r2SCAN+rVV10 predicts that MoCl5 adsorbed on a full inhibitor layer of aniline (bound by aniline + OH* → C6H6N* + H2O; 3.8 per nm²), less one molecule per cell, on disordered RuO2 layer on Ru(0001), with 3.8 OH per nm² (a model of ruthenium's native oxide) (1.57 nm² cell) (remark: not checked against measurements; one patch of a glass that a learned potential made) has a molecular ΔE$_{ads}$ (negative for binding) of -1.62 eV. r2SCAN+rVV10 predicts that tetrakis(dimethylamido)hafnium adsorbed on a full inhibitor layer of pinacolborane (bound by HBpin + H* → BC6H12O2* + H2; 3.3 per nm²) on amorphous HfO2 with 6.7 OH per nm² (1.19 nm² cell) (remark: not checked against measurements; one patch of a glass that a learned potential made) has a molecular ΔE$_{ads}$ (negative for binding) of -0.67 eV. rev-vdW-DF2//r2SCAN+rVV10 predicts that dicarbonyl(methylcyclopentadienyl)(nitrosyl)molybdenum adsorbed on a full inhibitor layer of aniline (bound by aniline → C6H6N* + ½ H2; 4.5 per nm²), less one molecule per cell, on clean (100) surface of TiN (1.78 nm² cell) (remark: not checked against measurements; its electronic state is in doubt) has a molecular ΔE$_{ads}$ (negative for binding) of -0.66 eV. r2SCAN+rVV10 predicts that HfCl4 adsorbed on a full inhibitor layer of butylphosphonic acid (bound by BuPO3H2 + OH* → PC4H10O3* + H2O; 1.4 per nm²) on amorphous WO3 with 4.1 OH per nm² (a model of tungsten's native oxide) (1.46 nm² cell) (remark: not checked against measurements; one patch of a glass that a learned potential made; the adsorbed precursor has a lower state, perhaps behind a barrier) has a molecular ΔE$_{ads}$ (negative for binding) of -1.20 eV. HSE06-D3(BJ)//r2SCAN+rVV10 gives RuO4 adsorbed on hydroxylated hexagonal La2O3(0001), with 10.0 OH per nm² (1.20 nm² cell) (remark: not checked against measurements; an electron probably moves on adsorption; its electronic state is in doubt; the slab has a lower form; the surface has many forms, and lower ones may exist) a molecular ΔE$_{ads}$ (negative for binding) of -0.96 eV. r2SCAN+rVV10 predicts that bis(ethylcyclopentadienyl)ruthenium adsorbed on a full inhibitor layer of aniline (bound by aniline → aniline*; 1.3 per nm²) on clean Ir(111) (1.59 nm² cell) (remark: not checked against measurements) has a molecular ΔE$_{ads}$ (negative for binding) of -1.38 eV. rev-vdW-DF2//r2SCAN+rVV10 gives H2 adsorbed on a full inhibitor layer of diethyl sulfide (bound by Et2S → C2H5S* + C2H5*; 2.5 per nm²) on bare Ru(0001) (1.57 nm² cell) (remark: r2SCAN+rVV10 missed its lab check on layers' densities and losses; a bond of the adsorbed molecule is much longer than in the gas; the reference surface relaxed to a lower form) a molecular ΔE$_{ads}$ (negative for binding) of -0.40 eV. ωB97M-V//r2SCAN+rVV10 predicts that H2 adsorbed on methylated amorphous SiO2 (a model of SiOCH), with 2.8 Si-CH3 and 1.4 OH per nm², carrying the product of O-H* + Ru(EtCp)(NC4H4) → O-Ru(EtCp)* + pyrrole (1.45 nm² cell) (remark: not checked against measurements; one patch of a glass that a learned potential made; the reference surface relaxed to a lower form; the slab may have a lower form) has a molecular ΔE$_{ads}$ (negative for binding) of -0.59 eV. rev-vdW-DF2//r2SCAN+rVV10 predicts that bis(cyclopentadienyl)dimethylhafnium adsorbed on bare Mo(110) (1.12 nm² cell) (remark: this method missed its lab check on desorption; the adsorbed molecule has a nearly broken bond) has a molecular ΔE$_{ads}$ (negative for binding) of -1.86 eV. r2SCAN+rVV10 predicts that Mo(CO)6 adsorbed on a full inhibitor layer of benzenethiol (bound by PhSH → C6H5S* + ½ H2; 2.0 per nm²), less one molecule per cell, on clean W(110) (1.48 nm² cell) (remark: not checked against measurements; the adsorbed molecule has taken so much charge that it has all but reacted) has a molecular ΔE$_{ads}$ (negative for binding) of -5.50 eV. optB88-vdW//r2SCAN+rVV10 predicts that H2 adsorbed on a full inhibitor layer of 1-octanethiol (bound by OctSH + OH* → C8H17S* + H2O; 4.5 per nm²) on amorphous Al$_{2}$O$_{3}$ with 7.2×10¹⁴ OH/cm² (1.11 nm² cell) (remark: r2SCAN+rVV10 missed its lab check on layers' densities and losses; one patch of a glass that a learned potential made; the slab has a lower form) has a molecular ΔE$_{ads}$ (negative for binding) of -0.08 eV. rev-vdW-DF2//r2SCAN+rVV10 predicts that HfCl4 adsorbed on a full inhibitor layer of bis(dimethylamino)dimethylsilane (bound by SiMe2(NMe2)2 → SiC4H12N* + C2H6N*; 1.3 per nm²) on bare cubic TaN(100), distorted (1.54 nm² cell) (remark: not checked against measurements; its electronic state is in doubt; the ideal slab's distortion is peculiar to this cell) has a molecular ΔE$_{ads}$ (negative for binding) of -1.31 eV. r2SCAN+rVV10 predicts that H2 adsorbed on amorphous TiO2 with 4.1 OH per nm², carrying the product of Mo(C6H6)2 → Mo(C6H6)* + C6H6 (1.46 nm² cell) (remark: not checked against measurements; one patch of a glass that a learned potential made; the precursor's own reaction is doubtful) has a molecular ΔE$_{ads}$ (negative for binding) of -0.49 eV. r2SCAN+rVV10 gives H2O adsorbed on a full inhibitor layer of ethanol (bound by EtOH + OH* → C2H5O* + H2O; 5.6 per nm²) on Cu$_{2}$O(100) slab with 5.6 bridge-bonded OH per nm² (native Cu oxide model) (1.43 nm² cell) (remark: this method missed its lab check on layers' densities and losses) a molecular ΔE$_{ads}$ (negative for binding) of -0.21 eV. rev-vdW-DF2//r2SCAN+rVV10 predicts that (cyclopentadienyl)tris(dimethylamido)hafnium adsorbed on hydroxylated rutile SnO2(110), with 4.7 terminal OH and 4.7 bridging OH per nm² (1.29 nm² cell) (remark: not checked against measurements; an electron probably moves on adsorption; sensitive to the slab's thickness) has a molecular ΔE$_{ads}$ (negative for binding) of -0.84 eV. r2SCAN+rVV10 predicts that bis(ethylbenzene)molybdenum adsorbed on clean Cu(111) (1.48 nm² cell) (remark: a structure isn't fully relaxed; crowded by its periodic images; the adsorbed molecule is an ion) has a molecular ΔE$_{ads}$ (negative for binding) of -1.61 eV. rev-vdW-DF2//r2SCAN+rVV10 predicts that MoCl5 adsorbed on a full inhibitor layer of butanethiol (bound by BuSH → C4H9S* + ½ H2; 5.4 per nm²) on clean Pt(111) (1.67 nm² cell) (remark: not checked against measurements; the adsorbed precursor is ionized, so this holds only at about one per cell) has a molecular ΔE$_{ads}$ (negative for binding) of -1.12 eV. rev-vdW-DF2//r2SCAN+rVV10 predicts that MoO2Cl2 adsorbed on a full inhibitor layer of (dimethylamino)trimethylsilane (bound by SiMe3(NMe2) → SiC5H14N* + ½ H2; 2.0 per nm²) on uncovered t-W$_{2}$N(001), β-Mo$_{2}$N prototype (1.46 nm² cell) (remark: not checked against measurements; its electronic state is in doubt; the slab has a lower form) has a molecular ΔE$_{ads}$ (negative for binding) of -5.39 eV. optB88-vdW//r2SCAN+rVV10 gives tetrakis(dimethylamido)hafnium adsorbed on Cl- and NH-capped β-Si$_{3}$N$_{4}$(0001) (6.0 and 6.0 sites/nm², respectively) (1.50 nm² cell) (remark: not checked against measurements) a molecular ΔE$_{ads}$ (negative for binding) of -0.79 eV. rev-vdW-DF2//r2SCAN+rVV10 gives tricarbonyl(trimethylenemethane)ruthenium adsorbed on a full inhibitor layer of pyridine (bound by pyridine → C5H4N* + H*; 2.0 per nm²) on OH-terminated a-MoO$_{3}$ (4.1 OH/nm²) as a model for molybdenum native oxide (1.46 nm² cell) (remark: not checked against measurements; a structure isn't fully relaxed; one patch of a glass that a learned potential made) a molecular ΔE$_{ads}$ (negative for binding) of -0.74 eV. rev-vdW-DF2//r2SCAN+rVV10 gives H2O adsorbed on a full inhibitor layer of bis(dimethylamino)dimethylsilane (bound by SiMe2(NMe2)2 → SiC4H12N* + C2H6N*; 1.3 per nm²) on bare (001) face of TiSi$_{2}$ in the C54 structure (Strukturbericht notation) (1.57 nm² cell) (remark: r2SCAN+rVV10 missed its lab check on layers' densities and losses; the slab has a lower form) a molecular ΔE$_{ads}$ (negative for binding) of -0.67 eV. optB88-vdW//r2SCAN+rVV10 gives RuO4 adsorbed on bare Si-Co-Si-terminated CoSi$_{2}$(111) surface (1.10 nm² cell) (remark: not checked against measurements) a molecular ΔE$_{ads}$ (negative for binding) of -5.12 eV. r2SCAN+rVV10 gives MoO2Cl2 adsorbed on bare Rh(111) (0.99 nm² cell) (remark: r2SCAN+rVV10's magnetism here may be an artefact) a molecular ΔE$_{ads}$ (negative for binding) of -2.31 eV.